Simulation summary

formula & space group & case & theory & remark & average electron effective mass [m0] \\
\hline
tetragonal ZnGeAsP & P-4, #81 & 2 + 2 superlattice & PBEsol & - & 0.06 \\
triclinic Li4TeSeO6 & P1, #1 & 1 + 1 superlattice & WC & - & 1.06 \\
Sn2GeSiO8 & Cmmm & - & PBEsol & - & 0.23 \\
orthorhombic In2GaAlP4 & Pmm2, #25 & - & GLLB-SC & doubtful & 0.35 \\
rhombohedral Al2AsP & R3m, #160 & 1 + 1 superlattice & LDA & - & 0.31 \\
orthorhombic Si2N2O (disilicon dinitride oxide) & Cmc21, #36 & - & PBE+D3(BJ) & - & 0.46 \\
orthorhombic In2IBr & Amm2, #38 & 3 + 3 superlattice & r2SCAN & - & 0.34 \\
monoclinic MgSiO3 (magnesium metasilicate) & C2/m, #12 & - & revPBE & - & 0.37 \\
monoclinic Mg2Zn2S3Se & Cm, #8 & 2 + 2 superlattice & GLLB-SC & - & 0.24 \\
HfZrGeSiO8 & I-4 & 1 + 1 superlattice & PBEsol & - & 2.53 \\
HgPbMg2Se4 & P3m1 & 1 + 1 superlattice & PBE & - & 0.14 \\
cubic BZO & Pm-3m, #221 & - & PBEsol+SOC & - & 0.50 \\